Computed values

We ran r2SCAN meta-GGA on monoclinic LaLuO$_3$ (C2/m) and found that its shear modulus (Hill average) is 46.81 GPa, its Young's modulus (Hill average) is 125.4 GPa, its Poisson's ratio (Hill average) is 0.340, its longitudinal speed of sound in a polycrystal is 4.858 km/s, its transverse speed of sound in a polycrystal is 2.394 km/s and its elastic Debye temperature is 326.6 K.

We ran PET-OMAD-S (machine-learned potential) on tetragonal Ag$_2$CuInSe$_4$ (I-42m) and found that its shear modulus (Hill average) is 14.09 GPa, its Young's modulus (Hill average) is 38.76 GPa, its elastic constant C11 is 98.61 GPa, its elastic constant C12 is 75.88 GPa, its elastic constant C13 is 26.54 GPa and its elastic constant C33 is 57.75 GPa.

We ran PET-MAD-S 1.6 (machine-learned potential) on monoclinic Ba$_3$CaTe$_4$ (P2/c) and found that its shear modulus (Hill average) is 18.79 GPa, its Young's modulus (Hill average) is 47.38 GPa and its Poisson's ratio (Hill average) is 0.260.

We ran HSE06 hybrid DFT on tetragonal In$_2$SiS (P-4m2) and found that its shear modulus (Hill average) is 27.36 GPa, its Young's modulus (Hill average) is 70.30 GPa, its elastic constant C11 is 102.9 GPa, its elastic constant C12 is 27.50 GPa, its elastic constant C13 is 42.44 GPa and its elastic constant C33 is 65.44 GPa.

We ran DFT (PBEsol) on MgFeF4 (C2/c) and found that its shear modulus (Hill average) is 26.98 GPa, its Young's modulus (Hill average) is 73.48 GPa, its largest spin moment on one atom is 3.495 μB, its Poisson's ratio (Hill average) is 0.362, its longitudinal speed of sound in a polycrystal is 5.670 km/s and its transverse speed of sound in a polycrystal is 2.640 km/s.

We ran SevenNet-0 (machine-learned potential) on K2LaO6I (Fm-3m) and found that its shear modulus (Hill average) is 46.32 GPa, its Young's modulus (Hill average) is 120.7 GPa, its elastic constant C11 is 193.1 GPa, its elastic constant C12 is 56.21 GPa, its elastic constant C44 is 35.51 GPa and its Poisson's ratio (Hill average) is 0.302.

When Rb2CaZn2SeS3 (Cm) is calculated with HSE06 hybrid DFT, the shear modulus (Hill average) is 17.32 GPa, the Young's modulus (Hill average) is 43.49 GPa, the energy of mixing from Rb2CaZn2Se4 and Rb2CaZn2S4 in the C2/m structure is -1.013 meV/atom, the Poisson's ratio (Hill average) is 0.255, the longitudinal speed of sound in a polycrystal is 3.809 km/s and the transverse speed of sound in a polycrystal is 2.183 km/s.

We ran PET-OMAD-S (machine-learned potential) on tetragonal RbKMg$_2$Sb$_2$ (P4mm) and found that its shear modulus (Hill average) is 13.34 GPa, its Young's modulus (Hill average) is 33.23 GPa, its elastic constant C11 is 47.92 GPa, its elastic constant C12 is 9.14 GPa, its elastic constant C13 is 13.15 GPa and its elastic constant C33 is 31.20 GPa.